crystal & space group & system & functional & remark & result \\
\hline
the reaction HCOOH* → CHOH* + O* on Ru(0001) precovered with 1.9 (Cp) per nm² & - & 1.59 nm² cell & harmonic transition-state theory on optB88-vdW//rev-vdW-DF2 & the same calculation in rev-vdW-DF2 missed its lab check on clean surfaces' barriers; an adsorbed state may be short-lived & log10 of the backward rate constant in s⁻¹ (300 °C, per site at unit coverages) 1.9 \\
fully H-terminated Si(110) surface dosed with a further 9.6 H atoms per nm² & - & recoil ejection of H from the surface, outermost H atom with 1 H-Si bond to the surface, recoil along the outward surface normal, 1.25 nm² cell, 0 K & DFT (r2SCAN) & this method missed its lab check on differences between elements' cohesive energies & frozen-atom removal energy (to take neutral H far away with every atom frozen) 3.72 eV \\
amorphous oxide of Ga and Zn in the atomic ratio 1:5 & - & O atom (bonded to 1 Ga and 2 Zn; 2.77 Å from the defect) at an O vacancy with one H 2.3 Å away (charge -1; as H on metal; the missing O was bonded to 1 Ga and 3 Zn; the metals nearest to the vacant site are Zn at 1.3 Å, Ga at 1.5 Å, Zn at 2.0 Å, Zn at 2.4 Å and Zn at 3.5 Å) & DFT (r2SCAN) & not checked against measurements; a learned potential made the glass; metals trap two of the electrons, and in HSE06 such forms are almost never as stable as charge +1; without the cell's charged background, about 0.2 eV higher per unit of positive charge; with the core hole its sign may differ & initial-state O 1s binding-energy shift (relative to its element's mean in the defect-free film) -0.47 eV; initial-state O 1s binding-energy shift (relative to the same atom without the defect) -0.10 eV \\
NH$_2$/NH-terminated β-Si$_3$N$_4$(0001) (6.0 and 6.0 nm⁻², respectively) & - & reaction N-H* + N-AlMe(OiPr)* → (N)2Al(OiPr)* + CH4 (later ligand exchange; following N-H* + AlMe2(OiPr) → N-AlMe(OiPr)* + CH4; the grafted Al is bonded to one N and two NH2 of the surface), cell area 1.50 nm² & r²SCAN+rVV10 & other bonds change too & change in the cell's outward dipole (at the transition state, from the surface before the step) 0.03 e Å; highest occupied level of the slab (after the step, with any gaseous product gone, relative to vacuum) -4.45 eV; lowest unoccupied level of the slab (after the step, with any gaseous product gone, relative to vacuum) -0.75 eV; change in the cell's outward dipole (after the step, with any gaseous product gone, from the surface before the step) 0.11 e Å \\
C & Fd-3m & Re on C's site, charge +1, 2 unpaired electrons, no free-carrier scattering & r²SCAN + T-matrix and Boltzmann transport & this method missed its lab check on dopants that give free carriers; leaves out scattering by the defect's spin or reorientation & threshold defect concentration (lowering the lattice thermal conductivity at 300 K by 10%) 1.2e+18 cm⁻³; threshold defect concentration (lowering the lattice thermal conductivity at 300 K by 50%) 1.5e+19 cm⁻³ \\
W & Pm$\bar{3}$n & La diffusing by the vacancy mechanism, occupying the W lattice site, associated with a missing W atom & RPBE on r²SCAN geometries & the same calculation in r2SCAN missed its lab check on differences between solutes & activation energy of diffusion with equilibrium vacancies 4.93 eV; activation energy of diffusion at a fixed vacancy concentration 1.46 eV \\
yttrium-doped HfO$_2$ in the polar Pca2_1 phase, Y on 6.25% of cation sites with compensating V_O on 1.56% of O sites & - & epitaxially strained to the (001) plane of the polar phase at -2% biaxial strain, in its own lowest-energy orientation, single Hf$_{30}$Y$_2$O$_{63}$ SQS & r²SCAN+rVV10 & - & effective coordination number of Y 6.3; mean bond length of Y 2.252 Å; effective coordination number of Hf 6.7; mean bond length of Hf 2.127 Å; effective coordination number of O 3.4; mean bond length of O 2.130 Å \\
Fe at the Σ11 (113)[1-10] symmetric tilt grain boundary in fcc Cu & - & substituting for Cu 2.2 Å from the boundary plane, one solute atom per 0.85 nm² & DFT (r2SCAN) & this method missed its lab check & segregation energy from a substitutional site in bulk Cu (negative if bound) -0.03 eV \\
reaction Rh(CH2CHCHCH2)(Cp)* → Rh(CH2CHCCH2)(Cp)* + H* on Rh(111) precovered with 12.7 H per nm² & - & supercell area of 1.57 nm² & harmonic transition-state theory on optB88-vdW//rev-vdW-DF2 & the same calculation in rev-vdW-DF2 missed its lab check on clean surfaces' barriers; an adsorbate's ring lies on the surface, and has nearly left its metal; an adsorbed state may be short-lived; the barrier may be too high, as the path starts above the reactants' lowest state; may be too fast, as any rise to the separated fragments isn't counted & log10 of the forward rate constant in s⁻¹ (200 °C) -3.4; log10 of the forward rate constant in s⁻¹ (300 °C) -0.5; log10 of the forward rate constant in s⁻¹ (400 °C) 1.5 \\
CaMgSi$_2$O$_6$ in non-crystalline form & - & one H2O molecule, at one supercell's bottleneck, with a closest H–O contact of 1.24 Å and its centre 1.51 Å from the nearest atom of the empty host & rev-vdW-DF2 on r²SCAN+rVV10 geometries & not checked against measurements; a learned potential made the glass; bonds of the glass change; for the intact gas, which may also react with the glass; the gas reacts beyond the saddle; a lower path may be missing & barrier to permeation (highest point of the easiest path through the glass, relative to the free gas) 1.06 eV; barrier to diffusion (highest point of the easiest path through the glass, relative to the lowest site) 2.25 eV \\
substitutional Ge on the Ta site in amorphous Ta$_{75}$Si$_{25}$ & - & mean across local environments, one per site & RPBE on r²SCAN geometries & not checked against measurements; a learned potential made the glass & substitution energy (against bulk Ge and bulk Ta) 0.45 eV \\
HfZrO$_4$ & Pc & Y–Ta complex (Y$_{Zr}$–Ta$_{Hf}$), polar orthorhombic, layer-by-layer Hf/Zr ordering on (001), defect charge +1, total spin 1/2, defect point group ≈ C1 & r²SCAN on HSE06 geometries & a lower, rearranged state exists & net spin on all the Hf atoms -0.03 electrons; net spin on all the O atoms 1.04 electrons; net spin on all the Ta atoms 0.00 electrons; net spin on all the Y atoms 0.00 electrons; net spin on all the Zr atoms -0.01 electrons \\